Simulation summary

PbGeSi3 in Imm2 by DFT (PBEsol) => density of states within about 0.4 eV of the Fermi level 0.072 states/eV per atom
VPt3 in Pm-3m by TM => density of states within about 0.4 eV of the Fermi level 0.933 states/eV per atom, spin polarisation near the Fermi level 65.25 %, largest spin moment on one atom 1.448 μB [experimental value: VPt3 (phase not stated): ordered moment = 1 μB (for V, 1.7 K, atomically ordered)]
Ir3PtNi4Si8 in Pm by DFT (PBEsol) => density of states within about 0.4 eV of the Fermi level 0.253 states/eV per atom
tetragonal HfSb2 in P4/nmm, No. 129, neutral Sb monovacancy (V_Sb) (5-fold site), supercell of 24 atoms by r2SCAN meta-GGA => density of states within about 0.4 eV of the Fermi level 0.369 states/eV per atom
tetragonal La2Pd3InSn4 in P-4m2, No. 115, neutral In self-interstitial (In_i), supercell of 30 atoms by DFT (PBEsol) => density of states within about 0.4 eV of the Fermi level 0.416 states/eV per atom
monoclinic Ti4Mo2Ge5 in C2/c, No. 15, Pb on the Ge site (Pb_Ge) (next to 2 Ge, 4 Mo and 5 Ti), 1/20 substitution by r2SCAN meta-GGA => density of states within about 0.4 eV of the Fermi level 0.593 states/eV per atom
tetragonal PtAl4Si in P4/mmm, No. 123, neutral Si monovacancy (V_Si), supercell of 24 atoms by r2SCAN meta-GGA => density of states within about 0.4 eV of the Fermi level 0.276 states/eV per atom
orthorhombic PtSi in Pnma, Ag substituting for Si, 1 in 16 by HSE06 hybrid DFT => density of states within about 0.4 eV of the Fermi level 0.172 states/eV per atom
hexagonal Zn7Al in P-6m2, No. 187 by r2SCAN meta-GGA => density of states within about 0.4 eV of the Fermi level 0.216 states/eV per atom
monoclinic In3Au2SbP4 in Cm, No. 8 by DFT (PBEsol) => density of states within about 0.4 eV of the Fermi level 0.463 states/eV per atom
trigonal Sc3Pt2Ag3 in P31m, No. 157, neutral Ag-on-Pt antisite (Ag_Pt), supercell of 24 atoms by DFT (PBEsol) => density of states within about 0.4 eV of the Fermi level 0.590 states/eV per atom
tetragonal Ag3Cu2 in P4mm, No. 99, Pd on the Cu site (Pd_Cu) (site 4 of 4), 1/16 substitution by DFT (PBEsol) => density of states within about 0.4 eV of the Fermi level 0.289 states/eV per atom
tetragonal WCoNi2 in I4/mmm, No. 139, Al on the Ni site (Al_Ni), 1/18 substitution by DFT (PBEsol) => density of states within about 0.4 eV of the Fermi level 0.760 states/eV per atom
monoclinic Hf3ZrSe6Te2 in P2/m, No. 10 by rVV10 => density of states within about 0.4 eV of the Fermi level 0.190 states/eV per atom
B2 NiAl in Pm-3m, No. 221, Mn on the Ni site (Mn_Ni), 1/16 substitution by AM05 => density of states within about 0.4 eV of the Fermi level 0.496 states/eV per atom
Mg3Y2Cu in R-3m, neutral Mg-on-Cu antisite, 24-atom cell by SOGGA11 => density of states within about 0.4 eV of the Fermi level 0.992 states/eV per atom